Crystal; Space group; Theory; Remark; Result
Mo2O9Sr3Ti; C2; r2SCAN+U and PBEsol+U; signs depend on the cell's orientation; "piezoelectric stress constant (e34) 0.26 C/m2; piezoelectric stress constant (e36) -0.16 C/m2"
BeO4Zn3; Pmn21; DFT (r2SCAN); signs depend on the cell's orientation; "piezoelectric stress constant (e15) 0.46 C/m2; piezoelectric stress constant (e24) 0.48 C/m2; piezoelectric stress constant (e31) 0.57 C/m2; piezoelectric stress constant (e32) 0.60 C/m2; piezoelectric stress constant (e33) -1.10 C/m2"
Ba3NbO6; P1; r2SCAN and HSE06; signs depend on the cell's orientation; "piezoelectric stress constant (e21) 0.06 C/m2; piezoelectric stress constant (e22) -0.53 C/m2; piezoelectric stress constant (e23) -0.05 C/m2; piezoelectric stress constant (e24) -0.40 C/m2; piezoelectric stress constant (e25) 0.08 C/m2; piezoelectric stress constant (e26) 0.10 C/m2"
GaNOZn; Pca21; DFT (r2SCAN); signs depend on the cell's orientation; "piezoelectric stress constant (e15) -0.38 C/m2; piezoelectric stress constant (e24) -0.39 C/m2; piezoelectric stress constant (e31) -0.58 C/m2; piezoelectric stress constant (e32) -0.62 C/m2; piezoelectric stress constant (e33) 0.91 C/m2"
BeKO4P; Pna21; DFT (r2SCAN); signs depend on the cell's orientation; "piezoelectric stress constant (e15) 0.21 C/m2; piezoelectric stress constant (e24) 0.26 C/m2; piezoelectric stress constant (e31) 0.13 C/m2; piezoelectric stress constant (e32) 0.15 C/m2; piezoelectric stress constant (e33) -0.27 C/m2"
N11Pr3Si6; P4bm; DFT (r2SCAN); signs depend on the cell's orientation; "piezoelectric stress constant (e15) -0.52 C/m2; piezoelectric stress constant (e31) -0.37 C/m2; piezoelectric stress constant (e33) -1.52 C/m2"
BaCu2O4Sr; Amm2; r2SCAN and HSE06; signs depend on the cell's orientation; "piezoelectric stress constant (e15) 0.16 C/m2; piezoelectric stress constant (e24) -0.47 C/m2; piezoelectric stress constant (e31) -0.17 C/m2; piezoelectric stress constant (e32) 0.10 C/m2; piezoelectric stress constant (e33) -0.22 C/m2"
Cu2MnHfS4; I-42m; r2SCAN and PBEsol+U; signs depend on the cell's orientation; "piezoelectric stress constant (e14) 0.10 C/m2; piezoelectric stress constant (e36) 0.14 C/m2"
CaO6PtTe; P312; DFT (r2SCAN); signs depend on the cell's orientation; "piezoelectric stress constant (e14) -0.04 C/m2; piezoelectric stress constant (e22) -0.22 C/m2"
gamma-AlBaF5; -; DFT (r2SCAN); signs depend on the cell's orientation; "piezoelectric stress constant (e34) -0.11 C/m2; piezoelectric stress constant (e36) 0.22 C/m2"
BiGaO3; R3c; DFT (r2SCAN); signs depend on the cell's orientation; "piezoelectric stress constant (e15) 3.27 C/m2; piezoelectric stress constant (e22) 1.59 C/m2; piezoelectric stress constant (e31) 2.72 C/m2; piezoelectric stress constant (e33) 3.49 C/m2"
Ti3O3N2; Cm; DFT (r2SCAN); signs depend on the cell's orientation; "piezoelectric stress constant (e11) -0.13 C/m2; piezoelectric stress constant (e12) -0.01 C/m2; piezoelectric stress constant (e13) 0.33 C/m2; piezoelectric stress constant (e15) 0.08 C/m2; piezoelectric stress constant (e24) 0.22 C/m2; piezoelectric stress constant (e26) 0.09 C/m2"